Computed values

Task: estimate the HSE06 on r2SCAN geometries result for an In atom (bonded to 4 O; to 5 O without the defect; 3.42 Å from the defect) at interstitial H (charge +1; as a hydroxyl; nearest metals Ga at 2.3 Å, Ga at 2.5 Å, In at 2.7 Å, In at 3.1 Å and In at 3.3 Å) in amorphous In-Ga oxide (In:Ga = 2:1) (remark: such values missed their lab check, which had only other elements; a learned potential made the glass; includes a lasting rearrangement of the glass).
Answer: ¹¹⁵In quadrupolar coupling constant C_Q 311 MHz

Task: estimate the binary-encounter-Bethe (BEB) theory on Hartree-Fock orbitals with an ωB97M-V threshold result for gaseous BCpCl2 (name: dichloro(cyclopentadienyl)borane) (remark: not checked against measurements).
Answer: total cross section for ionization by electron impact at 70 eV 18.1 Å², total cross section for ionization by electron impact at 100 eV 17.6 Å², total cross section for ionization by electron impact at 200 eV 13.8 Å², total cross section for ionization by electron impact at 500 eV 8.04 Å² and total cross section for ionization by electron impact at 1000 eV 4.86 Å²